According to ωB97M-V/C-PCM//B3LYP-D4, the cleavage of the Si–O bond in the cluster model Si(NH2)3–OSiH3 of silicon oxynitride by HF with H3PO4 in water (3 additional explicit water molecules, 1 M preassociated etchant, associative pathway) (remark: this method missed its lab check; probably overstates the barrier, as another protonated group would leave first; a deeper minimum may come first, from which it would be higher) has a free energy of activation ΔG_act (25 °C, max. rise from reactants or any prior minimum) of 102.4 kJ/mol and a common logarithm of the transition-state theory (TST) rate per bond per second with 1 molar pre-associated etchant at 25 °C of -5.2.
According to r2SCAN meta-GGA, interstitial B in CoSi [P213] (most stable site, B next to 3 Si and 4 Co) has a net Bader charge of boron of -1.52 e and a B Bader volume of 9.0 Å3.
According to r2SCAN meta-GGA, an O atom (bonded to 1 In, 1 Ga and 1 Zn; 3.25 Å from the defect) at an O vacancy holding two H (charge +2; as one H on metal and a hydroxyl; the missing O was bonded to 1 In, 1 Ga and 2 Zn; nearest metals Zn at 2.0 Å, Zn at 2.0 Å, In at 2.2 Å, Ga at 2.4 Å and Zn at 3.4 Å) in amorphous indium gallium zinc oxide with an atomic ratio of In:Ga:Zn = 1:1:2 (remark: not checked against measurements; a learned potential made the glass; without the cell's charged background, about 0.2 eV higher per unit of positive charge; with the core hole its sign may differ) has an initial-state O 1s core-level shift (CLS) from the mean O binding energy in the defect-free film of -0.12 eV and an initial-state contribution to the O 1s binding energy shift, referenced to the same atom with no defect present of 0.04 eV.
At the HSE06 on r2SCAN geometries level, a Ga atom (bonded to 6 O; 3.46 Å from the defect) at an O vacancy holding one H (charge -1; as H on metal; the missing O was bonded to 3 Ga; nearest metals Ga at 1.5 Å, Ga at 1.7 Å, Ga at 2.0 Å, Ga at 3.1 Å and Ga at 3.3 Å) in amorphous Ga2O3 (a-Ga2O3) (remark: such values missed their lab check; a learned potential made the glass; metals trap two of the electrons) shows a C_Q(⁷¹Ga) of -13.3 MHz.
According to binary-encounter-Bethe (BEB) theory on Hartree-Fock orbitals with an ωB97M-V threshold, gaseous GePhCl3 (name: trichloro(phenyl)germane) (remark: this method missed its lab check) has a peak electron-impact TICS of 23.3 Å².
According to rev-vdW-DF2, Al(dmap)(CH3) adsorbed on Al-terminated Ni2Al3(10-11) (dmap: 1-dimethylamino-2-propoxide) has a d_min(Al_ads-Al_surf) of 2.54 Å, a minimum adsorbate–surface O–Al distance of 1.93 Å, a r(Al–C) within the adsorbate of 1.99 Å, a longest intra-adsorbate C-C bond length of 1.54 Å, a r(Al–O) within the adsorbate of 1.89 Å and a r(C–O) within the adsorbate of 1.45 Å.
At the HSE06 on r2SCAN geometries level, a Ga atom (bonded to 5 O; to 4 O without the defect; 3.96 Å from the defect) at an O vacancy holding two H (charge 0; as two H on metals; the missing O was bonded to 1 In, 1 Ga and 1 Zn; nearest metals Ga at 1.7 Å, Zn at 2.0 Å, In at 2.6 Å, Zn at 3.0 Å and In at 3.6 Å) in low-density amorphous structure of InGaZnO4 at 5.24 grams per cubic centimetre (remark: such values missed their lab check; a learned potential made the glass; includes a lasting rearrangement of the glass; the sign means little, as η is near 1) shows a C_Q(⁷¹Ga) of -23.8 MHz.
According to RPBE on rescaled rev-vdW-DF2 geometries, diffusion of subsurface F toward the Al-terminated θ-CuAl2(001) surface (least tightly bound of 4 adsorbed F per cell (5.5 per nm²), returning to its most stable surface site from its most stable site up to 2.15 Å below, with the others kept on the surface) (remark: not checked against measurements; the saddle leads to a state with another adatom moved) has an effective barrier for the overall process, ZPE not included of 0.42 eV.
At the RPBE//rev-vdW-DF2 level, the reaction CCO* → C2* + O* on Ir(100) shows an activation energy from the adsorbed reactant of 2.79 eV.
According to HISS, a single oxygen vacancy near the interface between (100)-oriented orthorhombic HfO2 and the amorphous SiO2 beneath it (distance from interface 2 into o-HfO2: 0.3 Å, site bonded to 2 hafnium and 1 silicon atoms) (remark: one site in one model; a nearby site is lower; a lower state of another sort isn't counted; the same calculation in HSE06 missed its lab check) has an effective correlation energy U_eff at charge state 0 of 2.72 eV.
At the LAK on r2SCAN+rVV10 geometries level, 2H-MoSe2:F (P63/mmc, [F] = 3.2×10²⁰ cm⁻³, 1% of Se sites) (no SOC, bulk layered, periodic neutral dopants at the undoped r2SCAN+rVV10 lattice constants, m site) (remark: not checked against measurements; another form is close in energy, and other methods may prefer it; other states lie between the host-like edges) shows a theoretical Δ(EC − EV) on doping for the host-like band edges of 0.002 eV.
According to r2SCAN on HSE06 geometries, magnesium-site niobium in magnesium oxide MgO (charge +1, spin 1, about D4h symmetry, nucleus: O with 5 Mg at 2.06 to 2.13 Å and 1 Nb at 2.18 Å, 2.18 Å from the atom with the most spin, mean of 2 alike) has an oxygen-17 quadrupole coupling constant (QCC) of -0.98 MHz and a site spin magnetisation (Voronoi-cell integration) of 0.101 electrons.
According to BEEF-vdW on rescaled rev-vdW-DF2 geometries, a layer of atomic H on the Rh(100) surface (15.5 H atoms/nm²) (remark: the same calculation in rev-vdW-DF2 missed its lab check on pure metals) has a mean adsorption energy per adsorbed H atom w.r.t. ½ H2 in the gas phase, negative if exothermic of -0.25 eV.
At the rev-vdW-DF2 level, cyclo[CH(SiH)CHCHCHCH](ads) → C5H5(ads) + SiH(ads) over Si-terminated Mo5Si3 (110) (remark: this method missed its lab check) shows an activation energy from the adsorbed reactant of 0.91 eV.
At the r2SCAN meta-GGA level, (O2)_i in a-InZnO (In:Zn = 1:2) (at a site beside a void where it rests at charge 0 as a triplet O2 molecule, with O bonded to Zn at 2.25 Å, Zn at 2.41 Å, and O bonded to no metal, Fermi level at the conduction band minimum, against O2 gas) (remark: a learned potential made the glass; not checked against measurements, and a related check on crystals missed; without dispersion; one site in one model) shows an E^f (q = -2) of 0.32 eV.
At the rev-vdW-DF2 level, Ni(CH2CHCH2)Cp adsorbed on Ni-terminated δ-Ni2Si(100) (axes b < a < c) precovered with 1.9 CH2CHCH2 per nm² (slab cell with a surface area of 1.05 nm²) shows a minimum adsorbate–surface Ni–Si distance of 2.34 Å, a d_min(Ni_ads-Ni_surf) of 2.56 Å, a minimum adsorbate–surface C–Ni distance of 2.02 Å, a longest nickel-carbon bond length in the adsorbate of 2.21 Å and a longest intra-adsorbate C-C bond length of 1.49 Å.